Computed values

formula; symmetry; method; calculated band-gap energy [eV]
Sr3CdTa2O9; P-3m1; DFT-HSE06; 5.0
Cs2S2; P63/mmc; G0W0 with spin-orbit coupling; 3.9
Sn3PtSiO4; R3m, no. 160; DFT-HSE06; 0.8
Sn2Pt3Se6; P3m1, no. 156; DFT-HSE06; 1.0
Sb2BrClF4; Pm, no. 6; DFT-HSE06; 5.0
TlKC4; Cmmm, no. 65; r²SCAN+rVV10; 0.0
MnSbTe2Br; P3m1; DFT-HSE06; 1.2
CaInN; P4/nmm; r²SCAN+rVV10; 0.0
InLiSe; Aem2, no. 39; DFT-r2SCAN; 0.6
La3ZnBr3; Pm-3m; DFT-r2SCAN; 0.0
AlSBr; Pnma, no. 62; DFT-HSE06; 3.7
Ir2CaP2; P3221, no. 154; r²SCAN+rVV10; 0.5